Q: What does PBEsol+DMFT give for a Fe$_2$P$_2$O$_7$(010) slab (C2/m) (4.0 Å film)?
A: The largest long-lived d-shell local moment in the paramagnetic state is 3.859 Bohr magnetons and the maximum instantaneous local moment of a d shell is 3.879 Bohr magnetons.

Q: What does HSE06 give for Sc$_3$ZrO$_6$ (P2$_1$/m)?
A: The calculated E$_g$ is 0.00 eV.

Q: What does PBEsol give for a Pt dopant on a Si site (Pt$_{\mathrm{Si}}$) in hexagonal YSi$_2$ (1 in 16)?
A: The substitutional energy is -3.13 eV.

Q: What does PET-OMat-S (machine-learned potential) give for a Zr$_4$N$_3$(100) slab (I4/mmm) (11.4 Å film)?
A: The surface formation energy is 1.41 J/m².

Q: What does PBEsol give for a TiNi$_3$Al$_4$(100) slab (I4/mmm) (9.7 Å film)?
A: The N(E) within ~0.2 eV of E$_F$ is 0.838 states/eV per atom, the DOS spin polarization near E$_F$ is -0.53 % and the highest spin moment of any atom is 0.269 Bohr magnetons.

Q: What does HSE06 give for an In dopant on a Ge site (In$_{\mathrm{Ge}}$) in Ni$_5$GeSi (P4/mmm) (1 in 4)?
A: The substitutional energy is 0.92 eV.

Task: estimate the MACE-MPA-0 (machine-learned potential) result for W substituting for Pt in VPt3 (Pm-3m) (1 in 24).
Answer: substitutional energy 0.12 eV

Task: estimate the LDA result for Ir$_4$CuNi$_3$ (Fmm2).
Answer: N(E) within ~0.4 eV of E$_F$ 1.314 states/eV per atom